Calculated properties

According to r²SCAN-L, LuCo2BGe (space group I4mm, #107) has a density of states within about 0.2 eV of the Fermi level of 0.419 states/eV per atom. According to DFT-PBEsol, ZrPdTe4 (space group P-3m1, #164) (remark: without LO-TO splitting) has a highest zone-center phonon of 222 cm-1. At the DFT (LDA) level, diiridium trioxide (space group R-3c, #167) shows a formation energy of -0.66 eV/atom. At the DFT-PBEsol level, Zr3CuGa5 (space group P-62m, #189) shows a density of states within about 0.2 eV of the Fermi level of 0.681 states/eV per atom, a shear modulus (Hill average) of 53.82 GPa, a Young's modulus (Hill average) of 140.8 GPa, an elastic constant C11 of 172.5 GPa, an elastic constant C12 of 92.09 GPa and an elastic constant C13 of 96.25 GPa. At the DFT (LDA) level, AlAsS4 (space group I-4) shows a calculated smallest direct gap of 1.756 eV. According to MACE-MPA-0 (machine-learned potential), CaInO2I (space group C2/m, #12) (remark: without LO-TO splitting) has a highest zone-center phonon of 511 cm-1. According to DFT-r2SCAN, CrNi2 (space group Cmcm) has a lowest optical phonon at the zone centre (negative if imaginary) of 163.3 cm⁻¹. At the DFT-r2SCAN level, Lu2ScF9 (space group R-3, #148) shows a hole mass (harmonic mean over directions) of 2.814 m_e, a highest zone-centre vibration of the computed cell of 568.8 cm⁻¹ and an energy of mixing from LuF3 and ScF3 in the P-3m1 structure of 3.878 meV/atom. According to DD-r²SCANH, strontium carbonate (space group R3m, #160) (-1.5% biaxial strain in the (11-20) plane) has a calculated smallest direct gap of 8.537 eV. At the PET-OMat-S (machine-learned potential) level, trinickel nitride (space group P-6m2, #187) (remark: without LO-TO splitting) shows a highest zone-center phonon of 520 cm-1. At the DFT-HSE06 level, Y3CuSi2Al3 (space group P-62m) (on the lattice of Y3CuGa2Al3) shows a calculated band gap of 0.00 eV. At the DFT-PBEsol level, ordered Sr0.5Ca0.5F (space group R-3m, #166) shows a formation energy of -2.90 eV/atom.